TaRu$_{2}$Zn (Fm-3m, #225)
functional: DFT (r2SCAN)
average Bader charge of Ta: 1.36 e
average Bader charge of Ru: -0.82 e
average Bader charge of Zn: 0.27 e

C18H18Cl2F4N2Pd (P-1)
functional: r2SCAN+rVV10
average Bader charge of N: -1.27 e
average Bader charge of H: 0.09 e
average Bader charge of Pd: 0.73 e
average Bader charge of C: 0.23 e
average Bader charge of Cl: -0.58 e
average Bader charge of F: -0.69 e